amorphous GeSe2, reaction Se-Se + HBr → Se-Br + H-Se of one molecule with one Se-Se bond, at one 2.36 Å bond picked as typical, with the attacked Se bonded to 1 Ge and 1 Se, and the leaving Se to 1 Se and 1 Ge at an angle of 101° to the bond, with the molecule beside it, before it reacts / r2SCAN+rVV10 (remark: a learned potential made the glass) / internuclear distance r(Se–Se), attacked atom to leaving atom 2.36 Å / distance between the attacked Se and the Br of the molecule 4.14 Å / r(Br_mol···H_transferred) 1.45 Å / distance between the leaving Se and the transferred H 5.05 Å